DFT results

Q: What does PBE give for Pb2SO5 in C2/m?
A: The energy of formation is -1.4 eV/atom.
In experiments on it, the formation enthalpy is -1182 kJ/mol (lanarkite, 298 K).

Task: estimate the AM05 result for Cs2SiCl3F3 in Fmm2 (remark: doubtful: it includes the strain energy of another functional's geometry).
Answer: energy of formation -2.3 eV/atom